Computed values

Task: estimate the r²SCAN+rVV10 result for a shorted capacitor of wurtzite Ga0.67Sc0.33N (0001) between Cu(111) electrodes (8 cation planes thick, ordered alloy with zigzag chains of the rarer cation, fcc Cu strained to fit the film, abrupt single-domain model, planes counted from the interface that the polarization points away from) (remark: not checked against measurements).
Answer: mean Bader charge per cation in cation plane 7 1.69 e and mean Bader charge per cation in cation plane 8 1.48 e

Task: estimate the r²SCAN+rVV10 result for a w-Al0.67Sc0.33N(0001) capacitor (Mo(110) electrodes, shorted, V = 0) (8 cation planes thick, ordered alloy with zigzag chains of the rarer cation, bcc Mo strained to fit the film, abrupt single-domain model, with Sc in place of all the outermost cations at its top interface, polarized toward the top interface, planes counted from the interface that the polarization points away from) (remark: not checked against measurements).
Answer: mean Bader charge per cation in cation plane 7 2.23 e and mean Bader charge per cation in cation plane 8 1.74 e

Task: estimate the r²SCAN+rVV10 result for a ferroelectric Pca2_1 Hf0.5Zr0.5O2(001) film sandwiched between Ti-terminated TiN(111) electrodes under short-circuit conditions (8 cation planes thick, ordered alloy, rock-salt TiN strained to fit the film, abrupt single-domain model, polarization counted from cubic fluorite, polarized from bottom to top, with one added O atom between cation planes 4 and 5 from the bottom, one per 79 Å², neutral cell, planes counted from the interface that the polarization points away from) (remark: not checked against measurements; the added atom left the layer that it was put in; the film became distorted at an interface).
Answer: mean Bader charge per cation in cation plane 7 2.64 e and mean Bader charge per cation in cation plane 8 1.98 e

Q: What does r²SCAN+rVV10 give for a w-AlN(0001) capacitor (Pt(111) electrodes, shorted, V = 0) (8 cation planes thick, fcc Pt strained to fit the film, abrupt single-domain model, with 1/3 N removed and 1/3 O added for each outermost cation at its top interface, polarized toward the top interface, planes counted from the interface that the polarization points away from) (remark: not checked against measurements; an electrode reconstructed)?
A: The mean Bader charge per cation in cation plane 7 is 2.40 e and the mean Bader charge per cation in cation plane 8 is 2.35 e.

Task: estimate the r²SCAN+rVV10 result for the short-circuited CoSi2/o-ZrO2/CoSi2 heterostructure (polar Pca2_1 phase, Co-terminated electrodes, all layers (001)-oriented) (8 cation planes thick, fluorite-type CoSi2 strained to fit the film, abrupt single-domain model, polarization counted from cubic fluorite, polarized from bottom to top, with one O moved from the film's outermost layer into the electrode at the bottom interface, one per 53 Å², neutral cell, planes counted from the interface that the polarization points away from) (remark: not checked against measurements).
Answer: mean Bader charge per cation in cation plane 7 2.68 e and mean Bader charge per cation in cation plane 8 2.40 e

Task: estimate the r²SCAN+rVV10 result for an orthorhombic (Pca2_1) Hf0.5Zr0.5O2(001) ferroelectric capacitor with Mo(110) electrodes at zero bias (8 cation planes thick, ordered alloy, bcc Mo strained to fit the film, abrupt single-domain model, polarization counted from cubic fluorite, with V in place of all the outermost cations and 1/2 O added for each outermost cation at its top interface, polarized toward the top interface, planes counted from the interface that the polarization points away from) (remark: not checked against measurements).
Answer: mean Bader charge per cation in cation plane 7 2.66 e and mean Bader charge per cation in cation plane 8 1.86 e

Task: estimate the r²SCAN+rVV10 result for the short-circuited WSi2/o-HfO2/WSi2 heterostructure (polar Pca2_1 phase, Si-terminated electrodes, all layers (001)-oriented) (8 cation planes thick, tetragonal WSi2 strained to fit the film, abrupt single-domain model, polarization counted from cubic fluorite, polarized from bottom to top, with one O moved from the film's outermost layer into the electrode at the bottom interface, one per 52 Å², neutral cell, planes counted from the interface that the polarization points away from) (remark: not checked against measurements).
Answer: mean Bader charge per cation in cation plane 7 2.65 e and mean Bader charge per cation in cation plane 8 2.40 e

Task: estimate the r²SCAN+rVV10 result for (0001)-oriented wurtzite Al0.67Sc0.33N between short-circuited titanium-terminated TiN(111) electrodes (8 cation planes thick, ordered alloy with zigzag chains of the rarer cation, rock-salt TiN strained to fit the film, abrupt single-domain model, with Ta in place of the metal of the electrode's first plane at its top interface, polarized away from the top interface, planes counted from the interface that the polarization points away from) (remark: not checked against measurements; the electrode is strained by up to 5.6%; an electrode reconstructed).
Answer: mean Bader charge per cation in cation plane 7 2.22 e and mean Bader charge per cation in cation plane 8 1.71 e

Task: estimate the r²SCAN+rVV10 result for an orthorhombic (Pca2_1) HfO2(001) ferroelectric capacitor with Ru(0001) electrodes at zero bias (8 cation planes thick, hcp Ru strained to fit the film, abrupt single-domain model, polarization counted from cubic fluorite, polarized from bottom to top, with one O moved from the film's outermost layer into the electrode at the top interface, one per 79 Å², neutral cell, planes counted from the interface that the polarization points away from) (remark: not checked against measurements; the electrode is strained by up to 6.4%).
Answer: mean Bader charge per cation in cation plane 7 2.65 e and mean Bader charge per cation in cation plane 8 2.35 e

Q: What does r²SCAN+rVV10 give for the short-circuited CoSi2/o-Hf0.5Zr0.5O2/CoSi2 heterostructure (polar Pca2_1 phase, Si-terminated electrodes, all layers (001)-oriented) (8 cation planes thick, ordered alloy, fluorite-type CoSi2 strained to fit the film, abrupt single-domain model, polarization counted from cubic fluorite, with 1/2 O removed for each outermost cation at its top interface, polarized away from the top interface, planes counted from the interface that the polarization points away from) (remark: not checked against measurements; the electrode is strained by up to 5.1%)?
A: The mean Bader charge per cation in cation plane 7 is 2.66 e and the mean Bader charge per cation in cation plane 8 is 2.31 e.

Task: estimate the r²SCAN+rVV10 result for a (001)-oriented ferroelectric KNbO3 film (P4mm) sandwiched between short-circuited ruthenium-terminated RuAl(001) electrodes (16 cation planes thick, ending in NbO2 below and KO above, CsCl-type RuAl strained to fit the film, abrupt single-domain model, polarized away from the top interface, planes counted from the interface that the polarization points away from) (remark: not checked against measurements; the electrode is strained by up to 5.8%).
Answer: mean Bader charge per cation in cation plane 7 0.83 e, mean Bader charge per cation in cation plane 8 2.85 e, mean Bader charge per cation in cation plane 9 0.83 e, mean Bader charge per cation in cation plane 10 2.85 e, mean Bader charge per cation in cation plane 11 0.83 e and mean Bader charge per cation in cation plane 12 2.85 e

Task: estimate the r²SCAN+rVV10 result for a w-Al0.75Y0.25N(0001) capacitor (Ni(111) electrodes, shorted, V = 0) (8 cation planes thick, ordered alloy with zigzag chains of the rarer cation, fcc Ni strained to fit the film, abrupt single-domain model, planes counted from the interface that the polarization points away from) (remark: not checked against measurements).
Answer: mean Bader charge per cation in cation plane 7 2.28 e and mean Bader charge per cation in cation plane 8 2.16 e